Formula, System, Functional, Remark, 50 eV total electron ionisation (EI) cross-section [Å²], 70 eV total electron ionisation (EI) cross-section [Å²], 100 eV total electron ionisation (EI) cross-section [Å²], 200 eV total electron ionisation (EI) cross-section [Å²], 500 eV total electron ionisation (EI) cross-section [Å²], 1000 eV total electron ionisation (EI) cross-section [Å²]
gaseous Rh(cod), "name: (1,5-cyclooctadiene)rhodium", binary-encounter-Bethe (BEB) theory on G0W0 levels//ωB97X-D3(BJ), not checked against measurements, 30.4, 31.5, 30.3, 23.8, 13.9, 8.40
gaseous BF2(NH3), name: amminedifluoroboron, binary-encounter-Bethe (BEB) theory on G0W0 levels//ωB97X-D3(BJ), not checked against measurements, 6.45, 7.24, 7.43, 6.42, 4.06, 2.54